First-principles data

Task: estimate the r²SCAN result for cesium sodium thallium fluoride (Cs2NaTlF6) (Fm-3m).
Answer: highest phonon frequency 456 cm-1, mean phonon frequency 177 cm-1, Debye temperature of the mean phonon frequency 339 K, widest phonon gap 57 cm-1, zero point energy 32.9 meV/atom and isochoric specific heat at 298 K 0.379 J/(g K)

Q: What does r2SCAN+U give for CrLiP2O7 (P21)?
A: The highest phonon frequency is 1257 cm-1, the highest longitudinal phonon frequency at gamma is 1246 cm-1, the mean phonon frequency is 521 cm-1, the Debye temperature of the mean phonon frequency is 999 K, the widest phonon gap is 151 cm-1 and the zero point energy is 96.9 meV/atom.

Task: estimate the r2SCAN+rVV10 result for barium titanium sulfide (Ba2TiS4) (Pnma).
Answer: highest phonon frequency 505 cm-1, highest longitudinal phonon frequency at gamma 505 cm-1, mean phonon frequency 183 cm-1, Debye temperature of the mean phonon frequency 351 K, widest phonon gap 176 cm-1 and zero point energy 34.0 meV/atom

Q: What does r²SCAN give for NaGe2N3 (Cmc21)?
A: The highest phonon frequency is 996 cm-1, the highest longitudinal phonon frequency at gamma is 996 cm-1, the mean phonon frequency is 418 cm-1, the Debye temperature of the mean phonon frequency is 802 K, the widest phonon gap is 120 cm-1 and the zero point energy is 77.7 meV/atom.

Task: estimate the r2SCAN+rVV10 result for P2S7 (P-1).
Answer: highest phonon frequency 726 cm-1, mean phonon frequency 279 cm-1, Debye temperature of the mean phonon frequency 535 K, widest phonon gap 126 cm-1, zero point energy 51.9 meV/atom and isochoric specific heat at 298 K 0.652 J/(g K)

Task: estimate the r2SCAN+rVV10 result for BaZnOTe (P63mc).
Answer: highest phonon frequency 579 cm-1, mean phonon frequency 174 cm-1, Debye temperature of the mean phonon frequency 334 K, widest phonon gap 148 cm-1, zero point energy 32.4 meV/atom and isochoric specific heat at 298 K 0.265 J/(g K)

Q: What does r²SCAN give for BaCaCoN2 (C2/m)?
A: The highest phonon frequency is 657 cm-1, the mean phonon frequency is 262 cm-1, the Debye temperature of the mean phonon frequency is 503 K, the widest phonon gap is 68 cm-1, the zero point energy is 48.8 meV/atom and the isochoric specific heat at 298 K is 0.402 J/(g K).

Task: estimate the r²SCAN result for CaBiO(PO4) (P-1).
Answer: highest phonon frequency 1115 cm-1, highest longitudinal phonon frequency at gamma 1115 cm-1, mean phonon frequency 411 cm-1, Debye temperature of the mean phonon frequency 788 K, widest phonon gap 321 cm-1 and zero point energy 76.4 meV/atom

Q: What does r²SCAN give for scheelite-type LaAsO4?
A: The highest phonon frequency is 882 cm-1, the highest longitudinal phonon frequency at gamma is 882 cm-1, the mean phonon frequency is 374 cm-1, the Debye temperature of the mean phonon frequency is 717 K, the widest phonon gap is 255 cm-1 and the zero point energy is 69.5 meV/atom.

Task: estimate the r²SCAN result for ordered Sr0.75Ca0.25O (Cmmm).
Answer: highest phonon frequency 496 cm-1, highest longitudinal phonon frequency at gamma 496 cm-1, mean phonon frequency 236 cm-1, Debye temperature of the mean phonon frequency 452 K, widest phonon gap 0 cm-1 and zero point energy 43.9 meV/atom

Q: What does r2SCAN+U give for γ-MnO2H?
A: The highest phonon frequency is 3017 cm-1, the highest longitudinal phonon frequency at gamma is 3017 cm-1, the mean phonon frequency is 697 cm-1, the Debye temperature of the mean phonon frequency is 1336 K, the widest phonon gap is 1550 cm-1 and the zero point energy is 129.5 meV/atom.

Q: What does r2SCAN+U give for magnesium vanadium oxide (Mg5VO6) (C2/m)?
A: The highest phonon frequency is 685 cm-1, the highest longitudinal phonon frequency at gamma is 685 cm-1, the mean phonon frequency is 390 cm-1, the Debye temperature of the mean phonon frequency is 749 K, the widest phonon gap is 0 cm-1 and the zero point energy is 72.6 meV/atom.

Q: What does r2SCAN+rVV10 give for ordered Mg0.5Cd0.5SnAs2 (I-4)?
A: The highest phonon frequency is 299 cm-1, the highest longitudinal phonon frequency at gamma is 299 cm-1, the mean phonon frequency is 159 cm-1, the Debye temperature of the mean phonon frequency is 305 K, the widest phonon gap is 44 cm-1 and the zero point energy is 29.5 meV/atom.

Q: What does r2SCAN+rVV10 give for zinc antimonide (Zn3Sb2) (C2/m) (remark: may be too low, without LO-TO splitting)?
A: The highest phonon frequency is 237 cm-1.

Task: estimate the r²SCAN result for gadolinium tin sulfide (Gd2SnS5) (Pbam) (remark: may be too low, without LO-TO splitting).
Answer: highest phonon frequency 347 cm-1

Task: estimate the r2SCAN+rVV10 result for ordered Sc2Te2.5S0.5 (C2/m).
Answer: highest phonon frequency 281 cm-1, mean phonon frequency 143 cm-1, Debye temperature of the mean phonon frequency 274 K, widest phonon gap 0 cm-1, zero point energy 26.5 meV/atom and isochoric specific heat at 298 K 0.280 J/(g K)